First-principles data

monoclinic In3Sn2Bi intermetallic (P2_1/m) by DFT (r2SCAN) -> unscreened plasma energy of free electrons 6.34 eV, least unscreened plasma energy over polarisations 5.55 eV, lowest plasmon 12.29 eV, plasmonic quality −ε1/ε2 at 633 nm 1.1, sunlight absorbed by an opaque piece 17 %, daylight through a 10 nm film 12 %
rhombohedral In8Ga6Sn intermetallic (R-3) by DFT (r2SCAN) -> states at the Fermi level 0.45 per eV per atom